1. zinc blende Zn0.67Mg0.33O with Sc on 12.5% of the cation sites and compensating vacancies on 6.25% of the cation sites, stress-free, one quasi-random Zn23Mg16Sc6O48 cell: r2SCAN+rVV10 (remark: not checked against measurements) lattice constant a 4.562 Å
2. PSG with a 1:8 P:Si atomic ratio (modeled as Si32P4O74), reaction P=O + H2 → P(H)-OH of one molecule with one P=O bond, one typical 1.45 Å bond, attacked P center with r_P–O = 1.45/1.55/1.58/1.58 Å, O of P=O coordinated by 1 P: PBE0-D3(BJ) on r2SCAN+rVV10 geometries (remark: not checked against measurements; the glass is a bond-switching model) relative energy ΔE of the reactant complex (free gas + empty glass = 0) -0.14 eV
3. amorphous InZnO_x (In/Zn = 5/1), O atom (neighbours In at 1.99 Å (which has 4 O), In at 2.15 Å (5 O), In at 2.21 Å (5 O); 1.94 Å from the defect) at an O vacancy (charge +2; the missing O was bonded to 3 In; nearest metals In at 1.9 Å, In at 2.0 Å, In at 2.2 Å, In at 3.7 Å and In at 3.9 Å): r2SCAN with half a core hole (remark: such values missed their lab check; a learned potential made the glass) O K-edge XAS onset shift vs. the same atom in the defect-free structure -1.14 eV, O K-edge NEXAFS centroid shift referenced to the same atom without the defect -0.57 eV
4. θ-Al2O3 [No. 12], Mg–Si defect pair (Mg_{Al}–Si_{Al}), charge +1, spin 1/2, on the Al site with 4 O at a mean 1.77 Å and the Al site with 6 O at a mean 1.93 Å, about C1 symmetry, nucleus: Al with 4 O at 1.73 to 1.83 Å, 1.83 Å from the atom with the most spin: PBEsol on HSE06 geometries (remark: HSE06, which gave the structure, may spread the hole too far) ²⁷Al C_Q 8.52 MHz, spin-up minus spin-down electron count in the atom's Voronoi cell -0.003 electrons
5. HfF4(100) with one added HfF4 unit, reaction Hf* + 4 F* + 2 Si(CH3)3(OCH3)(g) → HfF2(OCH3)2(g) + 2 SiF(CH3)3(g) at the added Hf atom (originally bonded to 6 F), 1.52 nm² cell: rev-vdW-DF2//r2SCAN+rVV10 (remark: r2SCAN+rVV10 missed its lab check on which materials etch) overall ΔE per removed atom 1.13 eV
6. polar orthorhombic Hf0.75Zr0.25O2 (space group 29) with cation-site Gd at 12.5% and compensating O vacancies on 3.12% of the O sublattice, zero stress, one Hf21Zr7Gd4O62 SQS supercell, coherent switching, oxygen moving across the cation planes, Pbcm pathway: r2SCAN (remark: the same calculation in r2SCAN+rVV10 missed its lab check; real films switch at far lower fields) intrinsic coercive field for forward switching, from the steepest slope of the energy path 22.1 MV/cm, E_c (intrinsic, max. path slope, backward) 32.1 MV/cm
7. amorphous In-Ga-Zn oxide (In:Ga:Zn = 10:1:1), O atom (bonded to 3 In; to 4 In without the defect; 3.11 Å from the defect) at an O vacancy (charge 0; the missing O was bonded to 3 In and 1 Ga; nearest metals Ga at 1.7 Å, In at 1.9 Å, In at 2.4 Å, In at 2.9 Å and In at 3.5 Å): HSE06 on r2SCAN geometries (remark: such values missed their lab check; a learned potential made the glass) ¹⁷O quadrupolar coupling constant C_Q 3.52 MHz
8. substitutionally Ta-doped HfS2 (P-3m1, 11.1% of Hf sites, 1.7×10²¹ cm⁻³), layered bulk crystal, periodic neutral dopants, pristine r2SCAN+rVV10 cell, no SOC: LAK on r2SCAN+rVV10 geometries (remark: not checked against measurements) mean energy of the minority-spin Ta d level in the conduction band above the valence band edge 2.08 eV, onset of the minority-spin Ta d-derived conduction-band states above the VBM 1.62 eV, highest energy of the minority-spin Ta d-like states in the conduction band above the top of the valence band 2.58 eV, occupation of the minority-spin Ta d state in the CB 0.0 %, share on Ta of the minority-spin Ta d level in the conduction band 34 %